Computed values

Formula  Space group  Case  Theory  Remark  Result
zinc-blende GaP  -  Ga-site Cd next to P-site O (CdGa–OP), charge -1, spin 1/2, about C3v symmetry, nucleus: O with 3 Ga at 2.05 Å and 1 Cd at 2.43 Å, part of the defect, 2.05 Å from the atom with the most spin  r2SCAN on HSE06 geometries  this charge is never the stable one; probably depends on the cell's size  ¹⁷O quadrupolar coupling constant C_Q 3.80 MHz; spin density integrated over the atom's Voronoi cell 0.082 electrons
Y(Hf) substitutional point defect at the 180° domain wall with (010) wall plane in FE orthorhombic Pca2_1 HfO2  -  tetragonal pattern kept, polar layers in register, -2% biaxial strain across the polar axis, charge -1, defect at (0, 0, 0) of the non-polar parent cell, one defect per 52 Å² of wall  r2SCAN+rVV10  not checked against measurements; uncorrected for its images' field, which can attract the wall  absolute energy difference between the two domains 0.000 eV
a regular Si-O bond near the interface of SiO2 on 4H-SiC(11-20)  -  0.2 Å into the 4H-SiC from interface 1, total charge 0, reaction: Si-O + H2 → Si-H + H-O  r2SCAN+rVV10  one path at one site in one model; not checked against measurements  E_TS − E_IS 3.24 eV; reverse reaction barrier 1.43 eV; energy of the final state relative to the initial state 1.81 eV
4-atom Mn cluster on the Al(111) surface  -  most stable configuration found, no reaction with the surface  r2SCAN+rVV10  this method missed its lab check; rests on an intact structure that is metastable against reacting with the surface  energy to split into supported clusters of 2 and 2 atoms 1.06 eV
wurtzite AlN  P63mc  Co on Al's site, charge -1, spin 3/2, about C3v symmetry, nucleus: Co with 4 N at 2.02 to 2.03 Å, part of the defect and with the most spin  r2SCAN on HSE06 geometries  transition-metal guests' couplings missed their lab check; the orbital term is left out, and may be large; in a test radical the isotropic part was over 25% off the all-electron value  isotropic HFC a_iso for cobalt-59 -93.7 MHz; anisotropic ⁵⁹Co hyperfine parameter b (A∥ = a + 2b) -4.52 MHz
a layer of atomic F on the Al/Ru-terminated RuAl(110) surface  -  5.3 F atoms/nm²  rev-vdW-DF2  this method missed its lab check on pure metals  average binding energy per F with μ_F = E(HF, g) − ½ E(H2, g), negative if exothermic -1.04 eV
amorphous In-Ga-O with In:Ga = 1:2  -  In atom (bonded to 5 O at 2.01 to 2.26 Å), pristine, quenched model 4  r2SCAN with semicore states  such values missed their lab check, which had only other elements; a learned potential made the glass  ¹¹⁵In quadrupolar coupling constant C_Q -312 MHz
amorphous multicomponent oxide with In, Ga and Zn cations in a mole ratio of 2:3:1  -  Ga atom (bonded to 5 O; 2.58 Å from the defect) at an O vacancy (charge 0; the missing O was bonded to 2 In and 2 Ga; nearest metals Ga at 1.7 Å, In at 1.9 Å, Ga at 2.6 Å, In at 2.7 Å and Ga at 3.6 Å)  r2SCAN  such values missed their lab check; a learned potential made the glass  ⁷¹Ga C_Q 24.1 MHz; EFG asymmetry parameter η 0.45
uncovered (111) face of rhodium  -  S atom (in CH3S; bonded to C, and to 3 Rh of the surface) of reacted MeSH (split into CH3S (on Rh) and H (on Rh)), adsorption density 1.01 nm⁻²  r2SCAN+rVV10  other products may be lower  bond length d(S-C) 1.81 angstrom; smallest r(S–Rh) to a substrate atom 2.21 angstrom; max. S-Rh bond length (adsorbate-substrate) 2.22 angstrom; vertical offset Δz from the highest non-H atom of the pre-adsorption surface 1.6 angstrom
amorphous In-Zn-O with In:Zn = 2:1  -  In atom (bonded to 5 O; 3.55 Å from the defect) at interstitial H (charge -1; as a hydroxyl; nearest metals Zn at 2.4 Å, In at 2.8 Å, In at 2.9 Å, In at 3.0 Å and In at 3.1 Å)  r2SCAN  not checked against measurements; a learned potential made the glass; metals trap two of the electrons, and in HSE06 such forms are almost never as stable as charge +1; without the cell's charged background, about 0.2 eV higher per unit of positive charge; with the core hole its sign may differ  In 1s binding energy shift without final-state effects, relative to the In average in the defect-free film -0.66 eV; In 1s BE shift (initial state only, same atom, defective minus pristine) 0.12 eV
bare W(110)  -  one impact of a neutral 50 eV Ar atom, incident at 55° from the normal, on a line that passes 1.26 Å from W at the top and 1.01 Å from W at the top, slab at 0 K, depths below the host's highest atom, negative above it  r2SCAN molecular dynamics  one trajectory, not a mean  substrate kinetic energy E_k at 0.8 fs 0.00 eV; substrate kinetic energy E_k at 5 fs 0.00 eV; substrate kinetic energy E_k at 9.2 fs 0.00 eV; substrate kinetic energy E_k at 13.4 fs 0.00 eV; substrate kinetic energy E_k at 17.6 fs 0.00 eV; substrate kinetic energy E_k at 21.8 fs 0.00 eV
amorphous In2O3  -  O atom (bonded to 4 In; 3.42 Å from the defect) at an O vacancy (charge +2; the missing O was bonded to 3 In; nearest metals In at 2.0 Å, In at 2.1 Å, In at 2.2 Å, In at 3.4 Å and In at 3.6 Å)  HSE06 on r2SCAN geometries  such values missed their lab check; a learned potential made the glass  ¹⁷O quadrupolar coupling constant C_Q -1.09 MHz
reaction HCOOH* → HCO* + OH* on Ru(0001) precovered with 1.9 chd per nm²  -  1.59 nm² cell, chd: 1,3-cyclohexadiene  harmonic transition-state theory on rev-vdW-DF2  this method missed its lab check on clean surfaces' barriers  log10 of the forward rate coefficient in s⁻¹ at 200 °C 10.0; log10 of the forward rate coefficient in s⁻¹ at 300 °C 10.4; log10 of the forward rate coefficient in s⁻¹ at 400 °C 10.7
amorphous Ga-Zn oxide (Ga:Zn = 5:1)  -  Zn atom (bonded to 4 O at 1.98 to 2.03 Å), defect-free, quenched sample 3  LAK on r2SCAN geometries  such values missed their lab check; a learned potential made the glass  ⁶⁷Zn quadrupolar coupling constant C_Q 19.9 MHz
gas-phase dissociation Ti(NMe2)3(O2CH) → Ti(NMe2)2(O2CH) + NMe2  -  -  B2GP-PLYP-D3(BJ)//ωB97X-D3(BJ)  not checked against measurements  bond cleavage energy at 0 K 3.22 eV
amorphous In-Zn-O with In:Zn = 1:2  -  O atom (bonded to 2 In and 1 Zn; to 3 In and 1 Zn without the defect; 3.19 Å from the defect) at an O vacancy holding one H (charge -1; as H on metal; the missing O was bonded to 4 Zn; nearest metals Zn at 1.6 Å, Zn at 1.6 Å, Zn at 1.8 Å, Zn at 2.1 Å and Zn at 3.3 Å)  r2SCAN  not checked against measurements; a learned potential made the glass; it may ionize in a larger cell; metals trap two of the electrons, and in HSE06 such forms are almost never as stable as charge +1; without the cell's charged background, about 0.2 eV higher per unit of positive charge; with the core hole its sign may differ  O 1s binding energy shift without final-state effects, relative to the O average in the defect-free film 0.23 eV; O 1s BE shift (initial state only, same atom, defective minus pristine) -0.08 eV